Calculated properties

clean Al(111) surface after addition of 21.8 O/nm², recoil ejection of O from the surface, outermost O atom with 3 O-Al bonds to the surface, recoil along the outward surface normal, 0.83 nm² cell, 0 K by r²SCAN+rVV10 on r²SCAN geometries (remark: the same calculation in r2SCAN missed its lab check on differences between elements' cohesive energies) → unrelaxed removal energy of neutral O (all atoms fixed) 9.63 eV